Simulation summary

Compound; Space group; Case; Method; Remark; Energy of defect formation with the Fermi level at the gap centre [eV]; Stable charge state q at midgap EF [e]
ordered In0.5Al0.5P; P-4m2; Pt(i) center, μi = μi(pure element) for every species; r²SCAN with HSE06 band edges; "a lower state may be missing; not checked against measurements"; 1.26; 0.00
rhombohedral BaTiO3; R3m; W on Ba's site, with the pure elements as reservoirs; rev-vdW-DF2 with HSE06 band edges; not checked against measurements; 3.43; 4
MgZnSe2; P-4m2; Ti on Mg's site, an ordered alloy, with the pure elements as reservoirs; r²SCAN+rVV10 with HSE06 band edges; not checked against measurements; 0.88; 1